First-principles data

According to r²SCAN+U, MgMn2F6 (R-3) (at 300 K) has a median mean free path of heat carriers of 14 nm, a median heat-carrier speed of 2.4 km s⁻¹ and a median relaxation time of heat-carrying phonons of 5.5 ps.
According to r²SCAN, PtP2 (Pnnm) (at 300 K) has a median mean free path of heat carriers of 270 nm, a median heat-carrier speed of 3.1 km s⁻¹ and a median relaxation time of heat-carrying phonons of 76 ps.
According to r²SCAN, Mo2DyCsO8 (P2/c) (at a temperature of 600 K) has a median mean free path of heat carriers of 0.91 nm, a median heat-carrier speed of 1.6 km s⁻¹ and a median relaxation time of heat-carrying phonons of 0.59 ps.
At the r²SCAN level, Zr2USr3N6 (C2/m) (at a temperature of 300 K) shows a median mean free path of heat carriers of 41 nm, a median heat-carrier speed of 3.2 km s⁻¹ and a median relaxation time of heat-carrying phonons of 12 ps.